{"compound": "MoO(HCl)(NH)Cl2 adsorbed on Mo/N-terminated β-Mo2N(001)", "method": "rev-vdW-DF2", "remark": "some starts fell apart, so it may be short-lived", "internal Mo-N bond length of the adsorbate [Å]": 1.89, "internal N-H bond length of the adsorbate [Å]": 1.02, "internal Mo-O bond length of the adsorbate [Å]": 1.89}